Simulation summary

Crystal & Case & Theory & Remark & E(adsorbed products) − E(separated reactants) [eV] \\
\hline
bare W(110) surface & reaction MoCl5 → MoCl5* (between the inhibitors) at a full inhibitor layer of 1-hexene (bound by BuCHCH2 → C6H11* + ½ H2; 3.4 per nm²), slab cell with a surface area of 1.48 nm² & r2SCAN+rVV10 & not checked against measurements; the inhibitors move aside, over an unknown barrier & -3.64 \\